Calculated properties

1. N on O's site with added H near the interface of amorphous HfO2 on amorphous In2O3, 0.6 Å into the amorphous In2O3 from interface 1: r2SCAN (remark: one site in one model; one charge is only metastable; the glass itself may hold the carrier; the passivant doesn't stay bonded at the defect; includes a wider rearrangement of the stack; an unsure charge correction; its depth differs with its charge; the same calculation in HSE06 missed its lab check) (+6/+5) charge transition level above the VBM of amorphous In₂O₃ 1.61 eV, (+6/0) charge transition level above the VBM of amorphous In₂O₃ 1.13 eV, (+5/+4) charge transition level above the VBM of amorphous In₂O₃ 1.26 eV, (+4/+3) charge transition level above the VBM of amorphous In₂O₃ 1.13 eV